DFT results

compound & symmetry & case & functional & remark & electron effective mass m* [mₑ] & measured \\
\hline
LiBaLaTeO6 & F-43m & at 4 GPa & DFT-r2SCAN & doubtful & 2.17 & - \\
indium aluminum nitride (In$_5$Al$_3$N$_8$) & No. 156 & - & r²SCAN+rVV10 & - & 0.13 & - \\
HfGeSi$_2$O$_8$ & No. 6 & (010) in-plane biaxial strain of -1.5% & optB86b-vdW & - & 0.61 & - \\
lanthanum yttrium lutetium oxide (La$_2$Y$_2$Lu$_2$O$_9$) & No. 156 & -1.2% strain applied along the [0001] axis & DFT-PBE & doubtful & 1.98 & - \\
cubic ZrO$_2$ & No. 225 & at 10 GPa & WC & - & 0.79 & - \\
magnesium zinc oxide (MgZn$_2$O$_3$) & No. 12 & +1.6% axial strain along [100] at fixed cross-section & DFT (LDA) & - & 0.24 & - \\
hafnium tin oxide (Hf$_3$SnO$_8$) & No. 221 & - & DFT-PBEsol & - & 0.28 & - \\
Ba$_6$SnSiO$_{10}$ & No. 121 & - & DFT-PBE & - & 0.56 & - \\
mullite-type Bi$_2$Al$_4$O$_9$ & - & +2% axial strain along [010] at fixed cross-section & DFT-PBE & - & 0.60 & - \\
In5Ga3S8 & C2 & - & AM05 & - & 0.32 & - \\
strontium aluminum hafnium oxide (SrAl$_2$HfO$_6$) & No. 123 & - & DFT-PBEsol & - & 0.55 & - \\
cassiterite (SnO$_2$) & - & (001) in-plane biaxial strain of -1% & DFT-PBE & - & 0.17 & unstrained SnO2 (P42/mnm): electron mass = 0.3 m_e (density-of-states) \\